When the Cd<sub>Pd</sub> defect (6-fold site) in hexagonal BaPd<sub>5</sub> [P6/mmm] (1 in every 30 substituted) is calculated with DFT-HSE06 (remark: doubtful), the substitution energy E<sub>sub</sub> is -0.9 eV.
When the Sc<sub>Y</sub> defect (next to 1 Sn, 6 Y and 7 Zn) in orthorhombic SnY<sub>6</sub>Zn<sub>5</sub> [Immm] (with 8.33% scandium) is calculated with r2SCAN+D3(BJ), the density of states N(E) averaged over approximately E<sub>F</sub> ± 0.4 eV is 0.653 states/eV per atom.
When a neutral S vacancy (site 2 of 2) in Sn3PS4F3 [R3] (33-atom cell, from the pure elements) is calculated with DFT-PBEsol, the E<sub>f</sub> is 0.9 eV.
When a sheet of WMoTeS2Se is calculated with LDA (VWN) (remark: doubtful: it includes the strain energy of another functional's geometry), the enthalpy of mixing from the two-dimensional end members WMoS<sub>3</sub>Se and WMoTe<sub>3</sub>Se of the same structure type is 26.96 meV per atom.
When the Cr<sub>Nb</sub> defect in tetragonal InNb<sub>2</sub> [I4/mmm] (1 in every 18 substituted) is calculated with DFT-r2SCAN, the unit cell dimension a is 3.475 Å, the unit-cell parameter c is 9.497 Å, the average distance from the dopant site to its 14 nearest neighbors is 3.081 Å and the volumetric strain based on volume per atom is -1.126 %.
We ran rMS-RPBEl on the As<sub>N</sub> defect (site 2 of 3) in α-triphosphorus pentanitride [C2/c] (1 in every 20 substituted) (remark: doubtful: it includes the strain energy of another functional's geometry) and found that its substitution energy E<sub>sub</sub> is 3.5 eV.
We ran DFT-HSE06 on orthorhombic AuCa<sub>8</sub>Pd<sub>5</sub>Zn<sub>2</sub> [Fmm2] (remark: doubtful: it includes the strain energy of another functional's geometry) and found that its ΔH<sub>mix</sub> relative to Ca<sub>4</sub>Au<sub>3</sub>Zn (Pmm2) and Ca<sub>4</sub>Pd<sub>3</sub>Zn (Pmm2) is -10.21 meV per atom.
When YScO3 [Pmn21] is calculated with DFT-HSE06, the volume is 12 Å3/atom.
We ran DFT-PBEsol on a (001)-oriented surface of tetragonal CN<sub>2</sub>NbZr<sub>2</sub> [I4/mmm] (13.7 Å thick film) and found that its surface energy σ is 1.2 J m⁻².
When KRb₃Cu₂Au₂Cl₄Br₈ [P4̄m2] is calculated with DFT-PBEsol, the formation energy from the elements is -1.1 eV per atom.
When the (11-20) surface of RuCoPbO6 [P312] (5.0 Å film) is calculated with DFT-r2SCAN, the valence band maximum below the vacuum level is 6.1 eV.
We ran DFT-r2SCAN on the Ti<sub>V</sub> defect (site 1 of 5) in monoclinic RuV<sub>11</sub> [C2/m] (1 in every 22 substituted) and found that its density of states N(E) averaged over approximately E<sub>F</sub> ± 0.4 eV is 1.327 states/eV per atom.
We ran DFT-HSE06 on a film with its surfaces parallel to the (010) planes of MnPdTe<sub>4</sub> (approximately 8 Å in thickness, {11-20}-oriented in the parent hexagonal frame, cadmium in place of the outermost manganese) (remark: doubtful) and found that its degree of spin polarisation around E<sub>F</sub> is 26.82 %.
We ran DFT (LDA) on the Fe<sub>Al</sub><sup>0</sup> defect (site 2 of 2) in rhombohedral Al<sub>2</sub>FeLaO<sub>6</sub> [R3] (relative to the pure elements, supercell of 40 atoms) (remark: not the ground state; doubtful: it includes the strain energy of another functional's geometry) and found that its E<sub>f</sub> is 4.9 eV.
When the (010) surface of CeRuSn [C2/m] (7.1 Å film) is calculated with DFT-r2SCAN, the electron work function is 3.7 eV.
We ran DFT-r2SCAN on the Cd<sub>Ga</sub> defect (next to 1 Se and 3 Te) in monoclinic Ga<sub>2</sub>SeTe<sub>2</sub> [Cm] (1 in every 12 substituted) and found that its unit cell dimension a is 13.79 Å, its b-axis lattice constant is 4.007 Å, its unit-cell parameter c is 5.999 Å, its average distance from the dopant site to its 4 nearest neighbors is 2.749 Å and its volumetric strain based on volume per atom is 0.753 %.
When a (001) film of Fe2AgS3 (about 11 Å thick) is calculated with DFT-PBEsol, the computed bandgap energy is 0.0 eV.
We ran HSE12s on the Y<sub>Pt</sub><sup>0</sup> defect (site 4 of 4) in tetragonal AgPt<sub>9</sub>Y<sub>2</sub> [P4/mmm] (24-site supercell) and found that its density of states N(E) averaged over approximately E<sub>F</sub> ± 0.4 eV is 0.471 states/eV per atom.
We ran DFT-r2SCAN on Sr substituting for Rb in Rb2NiCl5 [I4mm] (1 in 8) and found that its total spin magnetic moment of the cell is 5 μB and its maximum atom-resolved spin moment is 1.278 μB.
When the Hf<sub>Sc</sub> defect (16-fold site) in triclinic Pt<sub>7</sub>Sc<sub>3</sub>Si<sub>4</sub> [P-1] (1 in every 6 substituted) is calculated with r2SCAN+rVV10+SOC, the density of states N(E) averaged over approximately E<sub>F</sub> ± 0.4 eV is 0.446 states/eV per atom.
When tetragonal FePd<sub>4</sub>Pt<sub>4</sub> [I4/mmm] is calculated with optPBE-vdW, the net magnetic moment μ is 0.6 Bohr magnetons per atom.
When tetragonal InPd<sub>2</sub>Y<sub>2</sub> [P4/mbm] is calculated with r2SCAN+SOC, the volume is 22 Å3/atom.
We ran DFT-r2SCAN on cubic AsBiCu<sub>6</sub>S<sub>8</sub> [F-43m] and found that its theoretical density is 4.967 g/cc, its mean distance to the closest neighbouring atom is 2.297 Å, its unit cell dimension a is 10.72 Å, its As–neighbour distance averaged over the 4 closest atoms is 2.369 Å and its Bi–neighbour distance averaged over the 4 closest atoms is 2.549 Å.
When the Ag<sub>Ti</sub><sup>0</sup> defect in tetragonal Ag<sub>2</sub>MgSe<sub>4</sub>Ti [I-4] (relative to the pure elements, supercell of 32 atoms) is calculated with DFT-r2SCAN, the E<sub>f</sub> is 5.1 eV.